Simulation summary

## amorphous Ga-Zn-O with Ga:Zn = 5:1, O atom (bonded to 3 Ga at 1.83 to 1.91 Å), melt-quench model no. 5, without defects
LAK on r2SCAN geometries results
remark: such values missed their lab check; a learned potential made the glass
¹⁷O quadrupole coupling C_Q (eQV_zz/h): 5.18 MHz

## amorphous In-Ga-O with In:Ga = 1:5, O atom (bonded to 3 Ga at 1.83 to 1.99 Å), melt-quench model no. 7, without defects
r2SCAN with semicore states results
remark: such values missed their lab check; a learned potential made the glass; the sign means little, as η is near 1
¹⁷O quadrupole coupling C_Q (eQV_zz/h): -4.91 MHz

## amorphous In-Ga-Zn-O (In:Ga:Zn = 1:1:4), O atom (bonded to 2 In and 2 Zn; 3.33 Å from the defect) at an O vacancy holding one H (charge -1; as H on metal; the missing O was bonded to 1 In, 1 Ga and 2 Zn; nearest metals Ga at 1.9 Å, Zn at 2.1 Å, In at 2.4 Å, Zn at 2.6 Å and In at 3.3 Å)
r2SCAN results
remark: such values missed their lab check; a learned potential made the glass; it may ionize in a larger cell; metals trap two of the electrons, and in HSE06 such forms are almost never as stable as charge +1
¹⁷O quadrupole coupling C_Q (eQV_zz/h): 2.64 MHz
quadrupolar asymmetry parameter ηQ: 0.37

## amorphous In-Ga-O with In:Ga = 1:2, O atom (bonded to 2 In and 1 Ga; 3.93 Å from the defect) at interstitial H (charge +1; as a hydroxyl; nearest metals Ga at 2.3 Å, In at 2.7 Å, Ga at 3.1 Å, In at 3.3 Å and Ga at 3.3 Å)
LAK on r2SCAN geometries results
remark: such values missed their lab check; a learned potential made the glass
¹⁷O quadrupole coupling C_Q (eQV_zz/h): 4.38 MHz

## amorphous In-Ga-O with In:Ga = 2:1, O atom (bonded to 1 In and 2 Ga; 2.85 Å from the defect) at interstitial H (charge -1; as H on metal; nearest metals In at 1.8 Å, In at 2.0 Å, In at 2.1 Å, Ga at 3.2 Å and In at 3.5 Å)
LAK on r2SCAN geometries results
remark: such values missed their lab check; a learned potential made the glass; usually not the lowest form at this charge
¹⁷O quadrupole coupling C_Q (eQV_zz/h): 4.36 MHz

## amorphous Ga-Zn-O with Ga:Zn = 2:1, O atom (bonded to 2 Ga and 1 Zn; 3.73 Å from the defect) at an O vacancy holding two H (charge +2; as one H on metal and a hydroxyl; the missing O was bonded to 2 Ga and 1 Zn; nearest metals Zn at 1.7 Å, Ga at 1.8 Å, Ga at 3.1 Å, Ga at 3.3 Å and Ga at 3.3 Å)
HSE06 on r2SCAN geometries results
remark: such values missed their lab check; a learned potential made the glass; includes a lasting rearrangement of the glass
¹⁷O quadrupole coupling C_Q (eQV_zz/h): 5.19 MHz

## amorphous In-Ga-Zn-O (In:Ga:Zn = 5:1:6), O atom (bonded to 1 In and 3 Zn at 1.89 to 2.29 Å), melt-quench model no. 5, without defects
LAK on r2SCAN geometries results
remark: such values missed their lab check; a learned potential made the glass
¹⁷O quadrupole coupling C_Q (eQV_zz/h): 2.38 MHz

## amorphous In-Ga-Zn-O (In:Ga:Zn = 4:1:1), O atom (bonded to 2 In and 1 Zn; 1.89 Å from the defect) at interstitial H (charge -1; as a hydroxyl; nearest metals In at 2.5 Å, In at 2.5 Å, Zn at 2.5 Å, In at 2.8 Å and In at 3.0 Å)
LAK on r2SCAN geometries results
remark: such values missed their lab check; a learned potential made the glass; metals trap two of the electrons, and in HSE06 such forms are almost never as stable as charge +1; includes a lasting rearrangement of the glass
¹⁷O quadrupole coupling C_Q (eQV_zz/h): 3.33 MHz

## amorphous In-Ga-Zn-O (In:Ga:Zn = 3:1:1), O atom (bonded to 2 In, 1 Ga and 1 Zn; to 2 In and 1 Ga without the defect; 3.63 Å from the defect) at interstitial H (charge -1; as a hydroxyl; nearest metals Zn at 2.4 Å, Zn at 2.7 Å, In at 2.7 Å, In at 2.9 Å and In at 2.9 Å)
r2SCAN results
remark: such values missed their lab check; a learned potential made the glass; metals trap two of the electrons, and in HSE06 such forms are almost never as stable as charge +1; includes a lasting rearrangement of the glass
¹⁷O quadrupole coupling C_Q (eQV_zz/h): 1.92 MHz
quadrupolar asymmetry parameter ηQ: 0.59

## amorphous In-Ga-O with In:Ga = 1:1, O atom (bonded to 2 In and 1 Ga; 2.74 Å from the defect) at interstitial H (charge +1; as a hydroxyl; nearest metals Ga at 2.4 Å, Ga at 2.4 Å, In at 2.8 Å, In at 2.9 Å and Ga at 3.0 Å)
LAK on r2SCAN geometries results
remark: such values missed their lab check; a learned potential made the glass; includes a lasting rearrangement of the glass
¹⁷O quadrupole coupling C_Q (eQV_zz/h): 5.94 MHz

## amorphous In-Zn oxide (In:Zn = 1:1), O atom (bonded to 3 In; 3.24 Å from the defect) at an O vacancy (charge 0; the missing O was bonded to 4 In; nearest metals In at 1.4 Å, In at 2.0 Å, In at 2.4 Å, In at 2.5 Å and Zn at 3.3 Å)
LAK on r2SCAN geometries results
remark: such values missed their lab check; a learned potential made the glass
¹⁷O quadrupole coupling C_Q (eQV_zz/h): 3.72 MHz

## amorphous In-Ga-Zn-O (In:Ga:Zn = 2:3:1), O atom (bonded to 2 In and 1 Ga; 1.96 Å from the defect) at interstitial H (charge +1; as a hydroxyl; nearest metals Ga at 2.4 Å, Ga at 2.5 Å, In at 2.7 Å, Ga at 2.9 Å and Ga at 3.0 Å)
LAK on r2SCAN geometries results
remark: such values missed their lab check; a learned potential made the glass
¹⁷O quadrupole coupling C_Q (eQV_zz/h): 4.21 MHz

## amorphous InGaZnO4, O atom (bonded to 2 In, 1 Ga and 1 Zn; 3.65 Å from the defect) at an O vacancy with one H 2.3 Å away (charge -1; as H on metal; the missing O was bonded to 1 In and 2 Ga; the metals nearest to the vacant site are Ga at 1.5 Å, Zn at 1.6 Å, Zn at 2.3 Å, Ga at 2.5 Å and Ga at 3.0 Å)
LAK on r2SCAN geometries results
remark: such values missed their lab check; a learned potential made the glass; metals trap two of the electrons, and in HSE06 such forms are almost never as stable as charge +1
¹⁷O quadrupole coupling C_Q (eQV_zz/h): -1.19 MHz

## amorphous In-Ga-Zn-O (In:Ga:Zn = 1:3:6), O atom (bonded to 1 Ga and 3 Zn; 2.70 Å from the defect) at an O vacancy holding one H (charge +1; as H on metal; the missing O was bonded to 1 Ga and 3 Zn; nearest metals Ga at 1.7 Å, Zn at 2.0 Å, Zn at 2.1 Å, Zn at 2.6 Å and Zn at 3.4 Å)
r2SCAN results
remark: such values missed their lab check; a learned potential made the glass; the sign means little, as η is near 1
¹⁷O quadrupole coupling C_Q (eQV_zz/h): -2.29 MHz
quadrupolar asymmetry parameter ηQ: 0.99

## amorphous In-Ga-Zn-O (In:Ga:Zn = 3:2:1), O atom (bonded to 1 In and 2 Ga; 2.77 Å from the defect) at an O vacancy (charge 0; the missing O was bonded to 2 In and 1 Ga; nearest metals In at 1.7 Å, In at 1.9 Å, Ga at 2.6 Å, Ga at 3.1 Å and Ga at 3.4 Å)
HSE06 on r2SCAN geometries results
remark: such values missed their lab check; a learned potential made the glass
¹⁷O quadrupole coupling C_Q (eQV_zz/h): 6.14 MHz

## amorphous In-Ga-Zn oxide (In:Ga:Zn = 1:4:1), O atom (bonded to 2 Ga and 1 Zn; 3.72 Å from the defect) at interstitial H (charge -1; as H on metal; nearest metals In at 1.9 Å, Ga at 1.9 Å, Zn at 2.6 Å, Ga at 2.8 Å and Zn at 3.1 Å)
r2SCAN results
remark: such values missed their lab check; a learned potential made the glass; usually not the lowest form at this charge; includes a lasting rearrangement of the glass
¹⁷O quadrupole coupling C_Q (eQV_zz/h): 4.71 MHz
quadrupolar asymmetry parameter ηQ: 0.22